Computed values

| crystal | system | theory | remark | energy barrier for the surface reaction from the adsorbed initial state [eV] |
|---|---|---|---|---|
| fragmentation of adsorbed SiH3SiH2SiH2 into SiH3SiH2 and SiH2 adspecies on Si-terminated TiSi2(111), Strukturbericht C54 | - | optB88-vdW//rev-vdW-DF2 | the same calculation in rev-vdW-DF2 missed its lab check | 0.56 |
| splitting of surface-bound BOC(CH3)(CHC(CH3)(O)) into surface-bound acac and one B adatom on the (0001) face of Ru | acac: acetylacetonate | optB88-vdW//rev-vdW-DF2 | the same calculation in rev-vdW-DF2 missed its lab check | 1.25 |